Simulation summary

hexagonal diamond (C), (10-10) surface, 10.8 Å film, hydrogen-capped by HSEsol → IP 3.60 eV
ordered Hf0.5Ti0.5Si2 in F222 by DFT (PBE) → unit cell dimension a 4.935 Å, lattice parameter b 8.459 Å, lattice parameter c 8.768 Å
FeMoAs2 in Pmn21, W substituting for Mo, 25% W by DFT (r2SCAN) → density of states N(E) averaged over approximately EF ± 0.4 eV 0.517 states/eV per atom, spin polarisation near the Fermi level -29.59 %, net spin magnetic moment per cell 8.999 μB, highest spin moment of any atom 2.439 μB
ZnNi2O4 spinel by PBEsol+U → density of states N(E) averaged over approximately EF ± 0.4 eV 0.398 states/eV per atom, spin polarisation near the Fermi level 99.98 %, highest spin moment of any atom 1.318 μB
In3Al3P3Sb2As in P31m, (10-10) surface, 18.9 Å film by DFT (PBE) → E_surf 0.19 J/m²
GeSi14C in P3m1, neutral Si vacancy (site 6 of 14), 48-atom cell, from the pure elements by DFT (r2SCAN) (remark: doubtful: it includes the strain energy of another functional's geometry) → defect formation enthalpy ΔHf 3.91 eV
AlBN2 in P3m1, (11-20) surface, 5.7 Å film by hybrid DFT (HSE06) → conduction band minimum below the vacuum level 2.40 eV
Mg3H2Cl4 in I4/mmm by DFT (PBEsol) → lowest optical phonon frequency at Γ (imaginary shown as negative) 46.51 cm⁻¹, average electronic part of the relative permittivity 2.784, directionally averaged long-wavelength refractive index 1.669, birefringence Δn (ne − no) -0.060
intermetallic TiFe3Co2 in Cmmm, (100) surface, 8.0 Å film by EAM (force field) → E_surf 1.74 J/m²
HfSSe in P3m1, 2D sheet, 4 layers by rVV10 → calculated direct gap Eg,dir 1.581 eV
InGaAl2N4 (indium gallium aluminum nitride) in P3m1, Y on the In site, 1 in 4 by MACE-MPA-0 (machine-learned potential) → ΔE_sub -2.54 eV
stishovite (SiO2) in P42/mnm, neutral Si vacancy, under -3.6% of biaxial strain in the (001) plane, 24-atom cell by DFT (PBE) (remark: doubtful: the moment doesn't fit the electron count, so bands are partly filled on this k-mesh) → net spin magnetic moment per cell 3.355 μB, highest spin moment of any atom 0.508 μB
intermetallic Ni2Cu3 in I4/mmm, (110) surface, 7.0 Å film by DFT (PBEsol) → WF 4.89 eV
ordered In0.6Al0.4P in Cm by TPSS (remark: doubtful) → CBM effective mass 0.37 m₀
Co3Ge2 (cobalt germanide) in P-6m2 by PET-OMat-S (machine-learned potential) → mean atomic volume 13.0 Å3/atom
Al2S3 (aluminum sulfide) in R-3c, neutral Al interstitial, 30-atom cell by DFT (PBEsol) (remark: doubtful) → net spin magnetic moment per cell 0.241 μB, highest spin moment of any atom 0.015 μB